First-principles data

formula; symmetry; theory; mean distance between the vanadium site and the 6 closest atoms [angstrom]
monoclinic SSe₇TiV₃; No. 6; r2SCAN+D3(BJ); 2.484
HfZrV2C2N2; C2/m; DFT (r2SCAN); 2.161
monoclinic MoS₆Se₂V₃; No. 12; DFT (r2SCAN); 2.389
monoclinic Hf₂Se₄Te₂V; No. 8; r2SCAN+D3(BJ); 2.636
monoclinic C₂Mo₂N₄Nb₃V; No. 8; DFT (r2SCAN); 2.135